First-principles data

With HSE, we obtain for cubic SrLaAlSiO6 (F-43m, cubic) a calculated band gap of 5.93 eV. Calculations on Si$_3$C$_2$S$_2$ (P-4m2) with r2SCAN+rVV10 yield a shear modulus of 48 GPa and a Young's modulus E of 115 GPa. With r²SCAN, we obtain for HfSc$_3$N$_4$ (I4/mmm) a theoretical density of 6.73 g cm⁻³, an energy relative to the most stable decomposition products of -4 meV atom⁻¹ and a Fermi-level density of states of 0.15 per eV per atom. With r²SCAN, we obtain for Cd$_{17}$Sr$_2$ (R-3m) a heat of formation of -0.19 eV/atom. Calculations on GeSi$_{15}$C$_{16}$ (P-42m) (temperature: 300, carriers: electrons, doping: 19) with r2SCAN's bands with HSE06's correction to the gap (without spin-orbit coupling) yield a calculated band gap of the band structure used of 2.25 eV. In the lab, ThN (Fm-3m) shows a formation enthalpy of -93.5 kcal/mol (single crystal, 298 K). Calculations on NaCl-type ThN with the RPA on formation and cohesion (on r2SCAN's orbitals) yield a compound formation energy from RPA total energies of -1.50 eV/atom. With r2SCAN+rVV10, we obtain for MoNOF$_7$ (P-1) a heat of formation of -2.07 eV/atom. With r2SCAN, at 300 K with vibrations, we obtain for TiCrN$_2$ (R-3m) a r2SCAN volume at room temperature including vibrational effects of 9.27 Å^3/atom.